Calculated properties

gaseous TiF2Cl⁻, triplet, anion of: chlorodifluorotitanium / ωB97X-D3(BJ) (remark: a ground state's spin is unsure) / zero-point energy correction: 0.113 eV
amorphous indium-zinc oxide (1:1 In:Zn), Zn atom (bonded to 5 O; 3.23 Å from the defect) at interstitial H (charge -1; as H on metal; nearest metals Zn at 1.8 Å, In at 1.9 Å, Zn at 2.0 Å, Zn at 3.0 Å and In at 3.1 Å) / r2SCAN (remark: not checked against measurements; a learned potential made the glass; it may ionize in a larger cell; usually not the lowest form at this charge; without the cell's charged background, about 0.2 eV higher per unit of positive charge; with the core hole its sign may differ) / initial-state Zn 1s core-level shift (CLS) from the mean Zn binding energy in the defect-free film: -0.26 eV / initial-state zinc 1s core-electron binding energy minus that of the same atom without the defect: -0.12 eV